Calculated properties

β-trisilicon tetranitride, gold interstitial (Au$_{\mathrm{i}}$), charge 0, spin 1/2, about C3h symmetry, nucleus: N with 3 Si at 1.74 to 1.75 Å, 2.88 Å from the atom with the most spin, mean of 6 alike by PBEsol on HSE06 geometries → a$_{iso}$(¹⁴N) 3.86 MHz, b(¹⁴N) in A∥ = a + 2b 1.43 MHz, quadrupolar coupling constant C$_{Q}$ for nitrogen-14 -2.12 MHz, Voronoi spin population of the atom 0.032 electrons